We ran MS0 on UCo2In [Fm-3m] (remark: doubtful) and found that its volume is 16.7 Å³/atom. When TiMnFe4 [F-43m] (+3.38% shear strain between [001] and [110]) is calculated with PBEsol, the net moment is 1.60 μB/atom. When MoMn2Ga [Fm-3m] is calculated with AM05, the net moment is 0.24 μB/atom. When Ru3CoPtNi [P4mm] is calculated with LDA (remark: doubtful: it includes the strain energy of another functional's geometry), the energy of formation is 0.15 eV/atom. We ran PBEsol on MnNi15 [Pm-3m] and found that its density of states within about 0.4 eV of the Fermi level is 1.901 states/eV per atom, its spin polarisation near the Fermi level is -35.75 % and its largest spin moment on one atom is 3.022 μB. When CaOF [C2/m] is calculated with SevenNet-0 (machine-learned potential), the volume is 13.4 Å³/atom. When Fe2PtPdNi4 [P4/mmm] is calculated with PBEsol+SOC, the net moment is 1.16 μB/atom. We ran PET-OMAD-S+D3(BJ) (machine-learned potential) on LaF2I [R-3m] (+3% biaxial strain in the (0001) plane) and found that its volume is 21.4 Å³/atom. We ran r2SCAN on cubic perovskite BaNbO3 [Pm-3m] (-1% biaxial strain in the (110) plane) and found that its density is 6.784 g/cm³, its mean distance to the nearest neighbour is 2.205 Å, its shortest distance from Nb to its first shell of neighbours is 2.029 Å, its longest distance from Nb to its first shell of neighbours is 2.048 Å and its strain normal to the (110) plane is 0.850 %. When K2AuCuSe2 [C2/m] (+0.75% biaxial strain in the (010) plane) is calculated with PBEsol, the energy relative to the unstrained cell is 0.518 meV/atom and the mean in-plane stress, positive in tension is 0.412 GPa. When Ag7Pt [C2/m] is calculated with PBEsol, the density of states within about 0.2 eV of the Fermi level is 0.306 states/eV per atom, the shear modulus (Hill average) is 39.24 GPa, the Young's modulus (Hill average) is 107.3 GPa, the Poisson's ratio (Hill average) is 0.367, the longitudinal speed of sound in a polycrystal is 3.940 km/s and the transverse speed of sound in a polycrystal is 1.805 km/s. When W5Sb4 [I4/m] is calculated with PBEsol, the volume is 20.5 Å³/atom. When Ba2RuHgO6 [Fm-3m] is calculated with PBEsol+SOC, the density of states within about 0.2 eV of the Fermi level is 0.545 states/eV per atom, the largest spin moment on one atom is 1.225 μB and the largest orbital moment on one atom, in size is 0.106 μB. We ran LDA on a sheet of ReMoS4 and found that its density of states within about 0.2 eV of the Fermi level is 0.600 states/eV per atom. When La4In5Se13 [Pbam] is calculated with SevenNet-0 (machine-learned potential), the bulk modulus is 50 GPa. When NaAg2AlF6 [Fm-3m] is calculated with PBEsol, the calculated smallest direct gap is 2.446 eV.